Calculated properties

With r2SCAN, we obtain for Y<sub>2</sub>ZnFeO<sub>6</sub> [P2<sub>1</sub>/c] (element: Fe) a range of the isomer shifts of ⁵⁷Fe's sites of 0.00 mm/s and a quadrupole splitting of ⁵⁷Fe of 0.22 mm/s.